Calculated properties

Compound	Symmetry	System	Theory	Remark	Result
AlIn3Ga4As8	R3m	-	MACE-MPA-0 (machine-learned potential)	-	C44 21.57 GPa; maximum zone-centre vibrational frequency of the computational cell 326.3 cm-1; formation energy referenced to the R3m phases of InGaAs2 and AlGaAs2 5.966 meV per atom
Rb2K2OBr2	Imm2	-	PBE	doubtful	mean clamped-ion dielectric constant 2.750; zero-frequency electronic refractive index (directional average) 1.658
rhombohedral ScZnAlO4	R3m	-	rigid-ion Morse (force field)	-	C44 77.99 GPa
Si3H	-	isolated sheet	LDA	-	IP 4.7 eV